With SevenNet-0 (machine-learned potential), we obtain for tetragonal Y$_{3}$Pd$_{2}$Mg (P4/mmm, No. 123) a cell volume per atom of 23.7 A^3/atom.